Simulation summary

We ran DD-r2SCANH with spin-orbit coupling on FrB3O5 in P212121 and found that its computed electronic band gap is 9.1 eV. We ran r2SCAN+rVV10 on BaLuCuS3 in Cmcm and found that its calculated density is 5.93 g/cm^3, its energy relative to competing phases is -62 meV/atom and its cohesive energy Ec is 5.34 eV atom⁻¹.